Calculated properties

At the Boltzmann equation in r2SCAN, with S's mass set to 127.6 level, HgCu₂SiTe₃S (Cm) (temperature: 300, mass of: S, mass: 127.6) shows a share of the lattice thermal conductivity that is tunnelling between modes at 300 K by the Boltzmann equation in r2SCAN, with one element's mass changed of 10.59 %, a share of the heat-carrying phonons' scattering that is by four-phonon collisions at 300 K by the Boltzmann equation in r2SCAN, with one element's mass changed of 27.3 %, a free path beyond which half of the heat is carried at 300 K by the Boltzmann equation in r2SCAN, with one element's mass changed of 16.7 nm, a lattice thermal conductivity along a at 300 K by the Boltzmann equation in r2SCAN, with one element's mass changed of 0.97 W/(m K), a lattice thermal conductivity along b at 300 K by the Boltzmann equation in r2SCAN, with one element's mass changed of 1.04 W/(m K) and a lattice thermal conductivity along c at 300 K by the Boltzmann equation in r2SCAN, with one element's mass changed of 0.93 W/(m K).
At the r2SCAN+U level, FeMgCa₃NaSi₄O₁₄ (P1) shows a formation energy of -3.05 eV/atom.
At the r2SCAN level, HfThN₂ (R3̄m) shows a shear modulus of 144 GPa and a Young's modulus of 354 GPa.
At the r2SCANh level, VMnO₄ (C2/c) shows a formation energy of -2.35 eV/atom.
At the r2SCAN+rVV10 level, Ac₅GeTe₄ (I4/m) shows a width of the clear window above the lowest plasmon of 0.00 eV, a width of the hyperbolic range of photon energy of 0.00 eV, a chroma C* of 8, a lightness L* of 52.7, a redness a* of 6 and a yellowness b* of -5.
According to r2SCAN+rVV10, Ca5CrN5 (C2/m) has a bulk modulus of 61 GPa.
According to rev-vdW-DF2, cadmium metagermanate ilmenite (R3̄) has a formation energy of -1.56 eV/atom.
According to r2SCAN, Sc4ZrN5 (I4/m) has a density of 4.93 g/cm³, an energy above competing phases of -1 meV/atom, a cohesive energy of 6.74 eV/atom and a states at Fermi level of 0.15 per eV per atom.